First-principles data

Task: estimate the HSE result for a neutral V-on-Ti antisite (site 3 of 3) in Ti3VC2P2 (space group P3m1) (32-atom cell).
Answer: density of states within about 0.4 eV of the Fermi energy 0.304 states/eV per atom

Q: What does HISS give for MgSc4Ir2Cu (space group No. 166)?
A: The density of states within about 0.4 eV of the Fermi energy is 0.500 states/eV per atom.

Task: estimate the HSE result for Ti5Nb5Mo2 (space group No. 12).
Answer: density of states within about 0.4 eV of the Fermi energy 1.037 states/eV per atom

Q: What does rev-vdW-DF2 give for a neutral Zr-on-Ir antisite (Zr_Ir) in Zr2IrPtSi2 (space group No. 31) (cell size N_atoms = 24)?
A: The density of states within about 0.4 eV of the Fermi energy is 0.496 states/eV per atom.

Task: estimate the GGA-PBEsol result for Zr on the Ti site (Zr_Ti) in TiPdSi (space group No. 189) (sublattice concentration 1/9).
Answer: density of states within about 0.4 eV of the Fermi energy 0.617 states/eV per atom

Q: What does SCAN+rVV10 give for Sn on the Cr site (Sn_Cr) in Z-phase NbCrN (sublattice concentration 1/8)?
A: The density of states within about 0.4 eV of the Fermi energy is 0.413 states/eV per atom.

Q: What does r²SCAN give for Zn on the Pd site (Zn_Pd) (site 1 of 4) in YNb2Pd9 (space group No. 139) (sublattice concentration 1/18)?
A: The density of states within about 0.4 eV of the Fermi energy is 0.428 states/eV per atom.

Q: What does optPBE-vdW give for Pb on the Sn site (Pb_Sn) in full-Heusler MnPd2Sn (sublattice concentration 1/8)?
A: The density of states within about 0.4 eV of the Fermi energy is 0.502 states/eV per atom, the spin polarization around the Fermi energy is -22.86 %, the total spin moment per cell is 32.89 μB and the maximum local spin moment is 3.874 μB.